First-principles data

Within DFT-PBE, TiMo3 (Cmmm) is found to have a bulk modulus of 213 GPa. ZnSiO<sub>3</sub> (No. 44) was studied in DFT-PBE, where its longest Zn–neighbour distance in the first coordination sphere equals 2.048 angstrom. Within DFT (LDA), rhombohedral GeSe (R3m) is found to have a G<sub>VRH</sub> of 35.81 GPa, a Hill Young's modulus E<sub>H</sub> of 87.89 GPa, a C<sub>11</sub> of 123.6 GPa, a C<sub>12</sub> of 27.17 GPa and a C<sub>13</sub> of 34.87 GPa. wurtzite ZnO (No. 186) (biaxially strained by +1.5% in the (11-20) plane) was studied in DFT-PBE, where its strain energy per atom equals 3.008 meV/atom and its mean in-plane stress (negative in compression) equals 2.760 GPa. Within MACE-MPA-0+D3(BJ) (machine-learned potential), MgZn<sub>5</sub>O<sub>6</sub> (No. 146) (biaxially strained by +1.5% in the (10-10) plane) is found to have a strain energy per atom of 3.102 meV/atom and a mean in-plane stress (negative in compression) of 2.770 GPa. Within PBE+D3(BJ), NbW<sub>2</sub>MoSe<sub>8</sub> (No. 156) is found to have a volume of 20.1 Å^3/atom. Within PBE0, Al2AsP (R3m) (+1.5% biaxial strain in the (11-20) plane) is found to have a calculated VBM–CBM gap of 2.55 eV. Within DFT (LDA), MnCl<sub>2</sub> (No. 12) is found to have a volume of 20.3 Å^3/atom. Within DFT-PBE, cubic perovskite CsCaF<sub>3</sub> (biaxially strained by +3% in the (001) plane) (remark: doubtful) is found to have a hole eff. mass (directional harmonic avg.) of 3.727 m0. A sheet of ZrS2 was studied in DFT-r2SCAN (remark: without LO-TO splitting), where its highest-frequency Γ mode without LO–TO splitting equals 347 cm⁻¹. MgAl<sub>2</sub>O<sub>4</sub> (No. 160) (biaxially strained by -0.5% in the (0001) plane) was studied in HSE06@PBE, where its calculated VBM–CBM gap equals 6.26 eV. Within rSCAN, LiCo<sub>6</sub>B<sub>4</sub> (No. 187) (at the lattice parameters of LiCo<sub>6</sub>P<sub>4</sub>) (remark: doubtful: a control may not isolate what it is meant to, or may not be quite as described) is found to have a net spin moment of 0.52 Bohr magnetons per atom. Experimentally, TiO2 (P42/mnm) has a smallest direct gap of 3.2 eV (rutile). rutile TiO<sub>2</sub> was studied in PBE0, where its calculated minimum direct band gap equals 4.090 eV. Within rev-vdW-DF2, As<sub>2</sub>Se<sub>5</sub> (No. 43) (remark: doubtful: it relaxed to a cell whose proportions differ from the given one's by over 8%; without LO-TO splitting) is found to have a highest-frequency Γ mode without LO–TO splitting of 266 cm⁻¹. Within DFT-PBEsol, half-Heusler YNiBi (biaxially strained by +3% in the (001) plane) (remark: doubtful: the gap is so narrow that the bands may be crossed or inverted) is found to have a calculated minimum direct band gap of 0.313 eV. Zn3GaN (Pm-3m) was studied in PET-OMAD-S (machine-learned potential), where its volume equals 14.0 Å^3/atom. CaPbZr<sub>2</sub>O<sub>6</sub> (No. 121) was studied in DFT-PBEsol (remark: without LO-TO splitting), where its highest-frequency Γ mode without LO–TO splitting equals 791 cm⁻¹. Within DFT-PBE, CoSe (No. 194) is found to have a D(E) averaged from about 0.2 eV below to about 0.2 eV above E<sub>F</sub> of 0.908 states/eV per atom and an average Fermi velocity of 3.417 10⁵ m/s. A 2D sheet of C (biaxial strain ε<sub>∥</sub> = -0.8%) was studied in PET-OMat-S (machine-learned potential) (remark: without LO-TO splitting), where its highest-frequency Γ mode without LO–TO splitting equals 1602 cm⁻¹. calomel (HgCl) was studied in GLLB-SC, where its calculated minimum direct band gap equals 4.196 eV. Within GFN1-xTB (tight binding), Co<sub>2</sub>NiSi<sub>6</sub> (No. 15) is found to have a volume of 14.0 Å^3/atom. NiAs-type RhBi (P63/mmc) was studied in DFT-r2SCAN, where its DOS(E<sub>F</sub>) equals 0.573 states/eV per atom and its average Fermi velocity equals 6.905 10⁵ m/s. MnSbTe3 (C2/m) was studied in rev-vdW-DF2, where its mean radius of the first coordination shell around the antimony site equals 2.957 angstrom. Hf<sub>2</sub>VCN<sub>2</sub> (No. 156) was studied in DFT-PBE, where its heat of formation equals -1.29 eV per atom. BiSbN2Cl2 (Cmmm) (at 3 GPa) was studied in PET-OMat-S (machine-learned potential), where its volume equals 19.5 Å^3/atom. Within SevenNet-0 (machine-learned potential), Li<sub>2</sub>MgPb (No. 194) (biaxially strained by -2.4% in the (10-10) plane) is found to have a strain energy per atom of 3.397 meV/atom and a mean in-plane stress (negative in compression) of -0.933 GPa. ordered Hf<sub>0.25</sub>Ti<sub>0.75</sub>O<sub>2</sub> (No. 71) was studied in MACE-MPA-0 (machine-learned potential), where its volume equals 11.2 Å^3/atom. ordered Ga<sub>0.25</sub>In<sub>0.75</sub>Sb (No. 38) (ε_[010] = +3.6%, uniaxial) was studied in PBE0, where its calculated VBM–CBM gap equals 0.75 eV. Within DFT-PBEsol, BaSrIrO<sub>4</sub> (No. 107) (biaxially strained by -3% in the (001) plane, cell otherwise fixed) is found to have a D(E) averaged from about 0.2 eV below to about 0.2 eV above E<sub>F</sub> of 0.486 states/eV per atom, a strain energy per atom of 34.37 meV/atom and a mean in-plane stress (negative in compression) of -13.69 GPa. Within DFT-PBE, TaCrP<sub>8</sub> (No. 5) is found to have a D(E) averaged from about 0.2 eV below to about 0.2 eV above E<sub>F</sub> of 0.257 states/eV per atom. A 2D sheet of HfSe<sub>2</sub> (biaxial strain ε<sub>∥</sub> = +0.8%) was studied in DFT-PBE (remark: without LO-TO splitting), where its highest-frequency Γ mode without LO–TO splitting equals 218 cm⁻¹. Within PBE+D3, ordered ZnS<sub>0.5</sub>Se<sub>0.5</sub> (No. 160) (1 GPa) is found to have a conduction-band effective mass of 0.14 m0.